Hf₉N₁₂Rb₂ (space group P31m) | r²SCAN | ΔH_f: -1.7 eV/atom
Al₇As₁₃BiGa₇ (415̄0) (space group R3) | r²SCAN | surface energy: 0.8 J/m^2
ClF₅Sn₂ (space group P1) | r2SCAN+rVV10 | K_0: 23 GPa
AsHf₃N₃ (space group C2/m) | HSE | computed bandgap: 0.8 eV
CuN₅₀Nb₂₉ (space group Amm2) | r²SCAN | magnetization M: 0.0 μB/atom
Ba7Ca16HgBr48 (space group P31m) | r2SCAN0 | ΔH_f: -2.4 eV/atom
FO₃ScSr₂ (space group P4/nmm) | r²SCAN | density: 4.53 g/cm³ | formation energy with respect to competing phases: 18 meV atom⁻¹ | energy of cohesion: 6.00 eV/atom
NbP2 (space group C2/m) | r²SCAN | K_0: 160 GPa